Compound	System	Method	Remark	Angle between the chain axis and the surface normal [°]
bare Ta(110)	ordered monolayer of the alcohol C12H26O (R-OH → RO* + ½ H2, R = dodecyl), 4.35 molecules per nm², 1 per cell	rev-vdW-DF2	this kind of calculation missed its lab check; such tilts were far too large	37
bare β-Ga2O3(010)	ordered monolayer of the carboxylic acid C19H38O2 (R-COOH → RCOO* + H*, R = octadecyl, H* on a surface anion), 1.46 molecules per nm², 1 per cell	rev-vdW-DF2	this kind of calculation missed its lab check; such tilts were far too large	76
bare Cu(100)	ordered monolayer of the phosphonic acid C11H26NO3P (R-PO(OH)2 → RPO3H* + ½ H2, R = 11-aminoundecyl), 3.94 molecules per nm², 1 per cell	rev-vdW-DF2	this kind of calculation missed its lab check; such tilts were far too large	48
bare Ru(0001)	ordered monolayer of the phosphonic acid C18H39O3P (R-PO(OH)2 → RPO3* + H2, R = octadecyl), 3.97 molecules per nm², 1 per cell	rev-vdW-DF2	this kind of calculation missed its lab check; such tilts were far too large	47
(111) face of bare nickel	ordered monolayer of the carboxylic acid C11H5F17O2 (R-COOH → RCOO* + ½ H2, R = 1H,1H,2H,2H-perfluorodecyl), coverage 2.4 molecules nm⁻², 1 per surface cell	rev-vdW-DF2	this kind of calculation missed its lab check; such tilts were far too large	57
bare (-111) surface of the monoclinic polymorph of ZrO2	ordered monolayer of the carboxylic acid C13H23F3O2 (R-COOH → RCOO* + H*, R = 12,12,12-trifluorododecyl, H* on a surface anion), coverage 2.25 molecules nm⁻², 1 per surface cell	rev-vdW-DF2	this kind of calculation missed its lab check; such tilts were far too large	66
bare AlN(10-10)	ordered monolayer of the thiol C6H6S (R-SH → RS* + H*, R = phenyl, H* on a surface anion), 3.24 molecules per nm², 1 per cell	rev-vdW-DF2	this kind of calculation missed its lab check; such tilts were far too large	51
(0001) face of 4H-SiC fully covered with OH, one on each surface Si atom	ordered monolayer of the aminosilane C12H29NSi (O-H* + R-SiMe2(NMe2) → O-SiMe2R* + HNMe2, R = octyl), coverage 2.04 molecules nm⁻², 1 per surface cell	rev-vdW-DF2	this kind of calculation missed its lab check; on the hexagonally stacked one of this polytype's two terraces; such tilts were far too large	62